Calculations on the (301) surface of PbIn2S4 (space group Pnma) with r2SCAN+rVV10 yield a surface energy of 0.6 J m-2. Calculations on the (001) face of Ru4Zn2Si3 (space group I4/mmm) with r2SCAN (remark: on (001), next to Ru and Zn) yield a r2SCAN H2(g) dissociative chemisorption barrier of 1.34 eV, a r2SCAN saddle-point energy for H2 dissociation of 1.34 eV and a r2SCAN dissociative adsorption energy of H2 (adjacent fragments) of 0.46 eV. With r2SCAN, we obtain for Ac4O5Te (space group P-3m1) a ΔHf of -3.4 eV/atom. With the Bethe-Salpeter equation (on r2SCAN's bands), we obtain for beta-NaFeO2-type lithium indium sulfide (gap: HSE06) a S1 exciton binding energy (BSE) of 0.205 eV, an E(first bright exciton) − E(S1) of 0.000 meV, an energy difference ΔE between the first non-dark singlet state and the lowest singlet state of 0.000 meV, a total oscillator strength density of the lowest-lying bright exciton of 0.53 per nm³, an oscillator strength of the first bright exciton along its strongest polarization direction of 1.6 per nm³ and a ΔEST of 50.3 meV. Calculations on Ca2YAgAsBr5 (space group R-3m) with r2SCAN+rVV10 yield a density ρ of 4.23 g/cm3, a ΔE vs. competing phases of 29 meV per atom and an E_coh of 4.12 eV/atom. With r2SCAN+rVV10, we obtain for GdAg12Cd11Ga12AsTe35 (space group Cm) a ΔHf of -0.4 eV/atom. Calculations on CsAsSeS5 (space group Pmn2_1) with r2SCAN+rVV10, from the elastic constants yield a polycrystalline longitudinal sound velocity of 2.34 km/s, a polycrystalline transverse sound velocity of 1.08 km/s and an elastic Debye temperature of 117 K. Calculations on Sr2AlSbO6 (space group Fm-3m) with r2SCAN yield a self-trapping energy EST of a hole of 0.25 eV and a depth of the hole polaron level of 1.16 eV. With r2SCAN+rVV10, we obtain for K2C2O4·H2O (space group C2/c) a density ρ of 2.27 g/cm3, a ΔE vs. competing phases of 47 meV per atom and an E_coh of 4.84 eV/atom. Calculations on Cs2Na (space group P-3m1) with r2SCAN+rVV10 yield a largest atom-resolved magnetic moment of 0.12 μ_B, a magnetisation μ0M of 0.01 T and a spin polarization ratio at the Fermi energy (absolute value) of 36 %. With r2SCAN+D4, we obtain for Ta2VO3(AsO4)3 (space group P-1) a density ρ of 5.85 g/cm3 and a ΔE vs. competing phases of 10 meV per atom. With r2SCAN+rVV10, we obtain for Cs2K2PdTe2Cl2 (space group Pbam) a V/N of 33 Å3/atom. Calculations on Zn5B12N2 (space group R-3m) with r2SCAN yield a V/N of 10 Å3/atom. Calculations on BaLaSn2Se (space group P4/nmm) (nonmagnetic calculation) with r2SCAN+rVV10 yield a ΔHf of -1.3 eV/atom. With r2SCAN+rVV10, we obtain for the (001) face of barium borate (BaB2O4) (space group Pbcn) a surface energy of 0.4 J m-2. Calculations on La3Bi2Ga3O12 (space group P1) with r2SCAN yield an incompressibility of 80 GPa. With r2SCAN, we obtain for the (0001) face of Sc6WO12 (space group R-3) a surface energy of 0.9 J m-2. Calculations on IrGe (space group Pnma) with r2SCAN yield an elastic shear modulus of 68 GPa and an elastic modulus of 182 GPa. With r2SCANh, we obtain for SrSnAs2 (space group Fdd2) a ΔHf of -0.7 eV/atom. Calculations on Ba12Lu23AgO48 (space group Pm) with HSE06 yield a calculated band gap of 1.6 eV. With r2SCAN, we obtain for Hf2ON2 (space group Pnma) a V/N of 11 Å3/atom. With r2SCAN, we obtain for the (101) face of Sm2HfN3 (space group P2_1/m) (remark: on (101), N next to Sm, H to N) a r2SCAN dissociative adsorption energy of NH3 (adjacent fragments) of -1.18 eV. Calculations on Mg2ZnO3 (space group C2/m) with r2SCAN+rVV10 yield an elastic shear modulus of 111 GPa and an elastic modulus of 275 GPa. With LDA against the same mixture relaxed again, we obtain for Sr16Hf15TeO48 (space group P1) (compare: mixture) a ΔE_LDA vs. competing-phase mixture of 12 meV per atom. With r2SCAN, we obtain for Ti16B16H (space group Pmm2) (nonmagnetic calculation) a V/N of 10 Å3/atom. With r2SCAN+rVV10, we obtain for La27BiAs26 (space group Pm-3m) a ΔHf of -1.4 eV/atom. Calculations on PbMgI4 (space group P2/m) with r2SCAN+U, scaled to measurement yield an Eem(Mn²⁺) from r²SCAN+U of 1.83 eV. With G0W0 with the Bethe-Salpeter equation (from r2SCAN), we obtain for KTmZrSe4 (space group P-1) (remark: 4f levels left out) a calculated G0W0+BSE optical gap of 2.28 eV, a G0W0-BSE energy of the first direct exciton of 2.28 eV and a calculated exciton binding energy Eb accounted for in the optical band gap of 0.27 eV. With r2SCAN, we obtain for ZrRhAs (space group Pnma) a ΔHf of -1.2 eV/atom. Calculations on TlDy15O23(O2) (space group P1) with r2SCAN yield a self-trapping energy EST of a hole of 1.15 eV and a depth of the hole polaron level of 2.51 eV. With r2SCAN, we obtain for W4ReSi10 (space group I4/mmm) a density ρ of 9.98 g/cm3, a ΔE vs. competing phases of 38 meV per atom, an E_coh of 6.03 eV/atom and a DOS at EF of 0.19 per eV per atom. Calculations on the (101) face of CuBe5O6 (space group P4_2/mmc) with r2SCAN+U yield a surface energy of 1.6 J m-2.